Computed values

Q: What does r²SCAN give for ScCoAl [Amm2, No. 38]?
A: The spin polarization of the current (negative for minority spin) is 0.00 %, the minimum plasma frequency over all directions is 1.23 eV, the free-carrier plasma frequency along the direction where it is highest is 1.88 eV, the resistivity–MFP product is 32.7 10⁻¹⁶ Ω m², the (ρλ)_min (best transport axis) is 24.8 10⁻¹⁶ Ω m² and the resistivity scaling figure of merit ρ0 × λ (worst axis) is 60.3 10⁻¹⁶ Ω m².

Task: estimate the r²SCAN result for Zr3Al [Pm-3m].
Answer: spin polarization of the current (negative for minority spin) 0.00 %, minimum plasma frequency over all directions 3.69 eV, free-carrier plasma frequency along the direction where it is highest 3.69 eV, resistivity–MFP product 14.9 10⁻¹⁶ Ω m², (ρλ)_min (best transport axis) 14.9 10⁻¹⁶ Ω m² and resistivity scaling figure of merit ρ0 × λ (worst axis) 14.9 10⁻¹⁶ Ω m²